Task: estimate the DFT (PBE) result for lithium metathioborate (LiBS2) in I-42d.
Answer: density ρ 2.28 g/cm^3 and atomization energy per atom 4.30 eV per atom

Q: What does r2SCAN+U give for NaNi3O6 in C2/m?
A: The V/N is 11.6 Å³ per atom.

Q: What does r2SCAN meta-GGA give for NaLiZnO2 in P3m1?
A: The V/N is 10.7 Å³ per atom.

Task: estimate the r2SCAN meta-GGA result for CeCuSbF in P4/nmm.
Answer: V/N 19.4 Å³ per atom

Task: estimate the r2SCAN+rVV10 result for Ti3Te4 in R-3m.
Answer: net spin moment 0.00 μB per atom

Q: What does DFT (PBE) give for Na2MnAsCl in P4/nmm?
A: The calculated band-gap energy is 0.42 eV.

Q: What does r2SCAN with spin-orbit coupling give for HfRuTe in F-43m?
A: The signed inversion gap at the r2SCAN level (positive if normal, negative if inverted) is 0.48 eV.

Task: estimate the r2SCAN meta-GGA result for KIr2Cd3In6 in P6/mmm.
Answer: ΔE_f -0.22 eV per atom

Task: estimate the r2SCAN+rVV10 result for Ba2BeBiN in P42/m.
Answer: net spin moment 0.00 μB per atom

Q: What does r2SCAN meta-GGA give for Au2In3Pb in Pn-3m?
A: The ΔE_f is -0.23 eV per atom.

Q: What does r2SCAN+U give for La2CoTcO6 in P21/c?
A: The density ρ is 6.95 g/cm^3 and the ΔE vs. competing phases is -51 meV per atom.

Task: estimate the DD-r2SCANH with spin-orbit coupling result for rubidium tetrafluoroaluminate (RbAlF4) in P4/mbm.
Answer: calculated band-gap energy 13.57 eV

Task: estimate the r2SCAN meta-GGA result for FeNiSi2 in P2_1.
Answer: bulk modulus 204 GPa

Q: What does r2SCAN+rVV10 give for Cs2LuInCl6 in I4/m?
A: The density ρ is 3.81 g/cm^3 and the atomization energy per atom is 3.91 eV per atom.

Q: What does r2SCAN meta-GGA give for LaPd2Si in Pnma?
A: The V/N is 19.2 Å³ per atom.

Task: estimate the the learned potential PET-OMATPES, at its own relaxed structure and not DFT's result for Sc2UO4Te in R-3m.
Answer: volume after relaxation with a machine learning potential 15.21 Å³ per atom, ML-potential energy of formation for structures optimised with the same potential -3.190 eV per atom and energy relative to competing phases from a machine-learning potential at its own optimized geometries 102 meV per atom

Q: What does r2SCAN+U give for Mn11SiO24 in Pmmm?
A: The density ρ is 5.14 g/cm^3 and the ΔE vs. competing phases is 16 meV per atom.

Q: What does r2SCAN+rVV10 give for SrCr(BO3)2 in R-3?
A: The V/N is 10.8 Å³ per atom.

Q: What does r2SCAN meta-GGA give for Ca2PtIn in Fm-3m?
A: The ΔE_f is -0.65 eV per atom.

Task: estimate the DFT (PBE) result for UTc2Ga in Fm-3m.
Answer: V/N 16.9 Å³ per atom

Task: estimate the DFT (PBE) result for Li2BaMg2 in I4/mmm.
Answer: density ρ 2.16 g/cm^3, ΔE vs. competing phases 76 meV per atom, atomization energy per atom 1.60 eV per atom and total density of states (TDOS) at E_F 0.73 per eV per atom

Q: What does r2SCAN+rVV10 give for Y3SbTe3 in R3m?
A: The ΔE_f is -1.52 eV per atom.

Task: estimate the r2SCAN meta-GGA result for BaSrSnO4 in C2/m.
Answer: net spin moment 0.00 μB per atom

Task: estimate the r2SCAN+rVV10 result for AgHg2InTe4 in I-42m.
Answer: shear modulus 13 GPa and Young modulus 36 GPa